Calculated properties

[r2SCAN+rVV10] Ca1 F1 N3 Th2 (R3̄m, No. 166): crystal density = 8.32 g/cm3, decomposition energy ΔEd (compound minus competing phases) = 29 meV per atom, cohesive energy of the solid = 6.64 eV atom⁻¹
[DFT-r2SCAN] C5 Ti1 W4 (R3̄m, No. 166): crystal density = 13.51 g/cm3, decomposition energy ΔEd (compound minus competing phases) = 51 meV per atom, cohesive energy of the solid = 7.76 eV atom⁻¹, total density of states (TDOS) at EF = 0.15 per eV per atom
[DFT-r2SCAN] YNi3Cu2 (P6/mmm): crystal density = 7.95 g/cm3, decomposition energy ΔEd (compound minus competing phases) = 6 meV per atom, cohesive energy of the solid = 4.56 eV atom⁻¹, total density of states (TDOS) at EF = 0.65 per eV per atom
[r2SCAN+rVV10] CmAs₂₃Te₁₂Se₂₄ (Cm, No. 8): crystal density = 5.65 g/cm3, decomposition energy ΔEd (compound minus competing phases) = 15 meV per atom, cohesive energy of the solid = 2.98 eV atom⁻¹